Computed values

When N on As's site next to interstitial H in zinc-blende GaAs [F-43m] (net spin 0 μB at charge +1 and 1 μB at charge 0) is calculated with HSE06 + one-dimensional multiphonon theory (remark: such values missed their lab check badly, and real capture can be far faster), the σ_p (direct multiphonon, 150 K, q = 0) is 5.6e-20 cm², the σ_p (direct multiphonon, 450 K, q = 0) is 2.8e-17 cm², the hole capture coefficient C_p at 300 K by direct multiphonon capture, initial charge state 0 is 5.3e-11 cm³/s and the thermal activation energy of σ_p near 300 K, hole capture by the defect in charge state 0 is 0.15 eV.